We ran r2SCAN on SnNiRbO4 (No. 12) and found that its volume per atom is 15.2 Å3/atom.